Ni3OsIr4 in P-4m2 / r2SCAN / net magnetic moment 0.25 μB/atom